Computed values

r2SCAN+D4 predicts that C3Cl3N3 [C2/c] (at 2 GPa) has a hole effective mass (harmonic mean over directions) of 1.504 m_e.